Computed values

We ran r2SCAN on SrLaMg₄ [F-43m] and found that its mean Bader charge (Sr) is 1.18 e, its mean Bader charge (La) is 0.77 e and its mean Bader charge (Mg) is -0.49 e.